With r²SCAN, we obtain for the (100) surface of Ni2ZrAl (space group Fm-3m) (ending in half a plane of Ni over ZrAl) a tensile surface stress averaged over directions of 1.9 N/m.
Calculations on a random alloy of (BixFe1−x)2S3 (x = 0.625) (space group #62) with r²SCAN+rVV10 (remark: The cell didn't keep the structure that is given, since its atoms moved up to 1.2 Å from their sites and it was strained by 20%, so its values are those of a distorted form) yield an energy of formation of -0.36 eV per atom.
Calculations on a (11-20)-oriented surface of La3NiAlS7 (space group #173) (outermost layer a half-occupied layer of S, subsurface a half-occupied layer of Ni2Al2S2, a half-occupied layer of S and La, from the bulk band edges) with HSE06 yield an electron affinity of 3.25 eV.
Calculations on Al on Mg's site in BaCaMgSbP (space group Cmc21) with r²SCAN+rVV10 with HSE06 band edges yield a transition level above valence band (+1/0) of 1.28 eV and a transition level below conduction band (+1/0) of 0.02 eV.
Calculations on Si on Ga's site in Zn2GaPN4 (space group I-4) (in equilibrium with the phases into which the crystal would decompose) with r²SCAN with HSE06 band edges yield a formation energy with Fermi level at valence band top (charge +1) of -1.69 eV and a formation energy with Fermi level at valence band top (charge 0) of 2.15 eV.
Calculations on a vacancy on the S sublattice in Ag3NbS4 (space group #215) with HSE06 yield a transition level above valence band (0/-1) of 2.46 eV and a transition level below conduction band (0/-1) of 0.10 eV.
With r²SCAN, we obtain for the (110) surface of ScMg2Ag (space group F-43m) (ending in ScMg2Ag over ScMg2Ag) a surface energy of 1.05 J/m².
With HSE06, we obtain for Al at the Zn position in Ag2Zn3F8 (space group #12) (Wyckoff position 2a (0, 0, 0)) a transition level above valence band (+1/0) of 3.48 eV and a transition level below conduction band (+1/0) of 0.12 eV.
Calculations on Li diffusing interstitially in rhombohedral YOF (charge state +1) with RPA+ on r²SCAN's orbitals (remark: The lowest form's or the saddle's largest moves, in the smaller cell and then in HSE06, add up to over 0.8 Å, so HSE06's value is less sure; this method missed its lab check) yield a migration barrier (within the (0 0 1) plane) of 2.01 eV.
With r²SCAN, we obtain for a neutral vacancy on the Al sublattice in CdAl4P4Se (space group #160) (Wyckoff position 3a at (0, 0, 0.59), Al-rich limit) (remark: ends as Se on Al's site beside a vacancy of Se) a defect formation energy of 4.28 eV.
With r²SCAN+U, we obtain for a (11-1)-oriented surface of Cr(SO4)F (space group #15) (outermost layer O, subsurface S, O and 2 O) a computed gap at face of 1.93 eV.
With r²SCAN, we obtain for a (100)-oriented surface of CuMg3O4 (space group #221) (outermost layer CuMgO2, subsurface Mg2O2) a work function of 4.31 eV.
Calculations on a (100)-oriented surface of ordered SiSe1.5S0.5 (space group #8) (outermost layer 2 Se, subsurface 2 Si, from the bulk band edges) with r²SCAN+rVV10 yield an ionization potential of 5.82 eV.
Calculations on a neutral vacancy on the Ni sublattice in HfNi5 (space group #216) (16e site (0.62, 0.62, 0.62), under Ni-rich conditions) with r²SCAN yield a defect formation energy of 1.60 eV.
With r²SCAN, we obtain for a neutral vacancy on the B sublattice in MoAlB MAB phase (B-rich limit) a unrelaxed formation energy of 1.31 eV and a change of net moment of 0.0 μB.
With HSE06, we obtain for the complex formed by antisite O on the N sublattice and a vacancy on the N sublattice in sinoite (Si2N2O) a transition level above valence band (+2/0) of 1.97 eV, a transition level below conduction band (+2/0) of 4.64 eV, a transition level above valence band (0/-1) of 5.26 eV, a transition level below conduction band (0/-1) of 1.35 eV, a transition level above valence band (-1/-2) of 5.52 eV and a transition level below conduction band (-1/-2) of 1.09 eV.
Calculations on N at the S position in AuGaS2 (space group #9) (Wyckoff position 4a (0.26, 0.17, 0.77)) with r²SCAN with HSE06 band edges (remark: further charges may be stable) yield a zero phonon line (electron capture at charge 0) of 1.72 eV, a relaxation energy (electron capture at charge 0) of 0.33 eV, a mean phonon energy (electron capture at charge 0) of 41 meV, a lower bound on the Huang Rhys factor (electron capture at charge 0) of 8.0, a classical barrier to nonradiative capture (electron capture at charge 0) of 1.47 eV and an emission peak if radiative (electron capture at charge 0) of 1.39 eV.
Calculations on Cr3SeBr7 (space group #156) with r²SCAN+U+rVV10 yield a layer thickness between outermost nuclei of 2.92 Å, a layer strain when freed of 0.0 %, a layer spacing in the crystal of 6.07 Å and a shortest contact between layers of 3.77 Å.
With HSE06, we obtain for O at the P position in ordered CdSn0.5Si0.5P2 (space group #82) a transition level above valence band (+1/-1) of 1.08 eV and a transition level below conduction band (+1/-1) of 0.87 eV.
Calculations on Gd at the Ti position in Al4TiO8 (space group #12) with r²SCAN with HSE06 band edges (remark: further charges may be stable) yield a unpaired electrons outside 4f shells (charge 0) of 1 and a unpaired electrons outside 4f shells (charge -1) of 0.00.
Calculations on a (010)-oriented surface of Ca2MgSb2 (space group #36) (outermost layer Ca, subsurface Sb) with r²SCAN+rVV10 yield a tensile surface stress averaged over directions of -0.3 N/m.
With r²SCAN with HSE06 band edges, we obtain for a Ca interstitial in Ba2CaF6 (space group #71) (at the defect's most favorable μ limit) a formation energy with Fermi level in mid gap of -3.24 eV.
With r²SCAN+rVV10, we obtain for EuYbH2I2 (space group #99) a volume of 23.7 Å³ per atom.
Calculations on a (001)-oriented surface of Ag2SiO3 (space group #19) (outermost layer Ag, subsurface O, from the bulk band edges) with r²SCAN yield an electron affinity of 4.23 eV.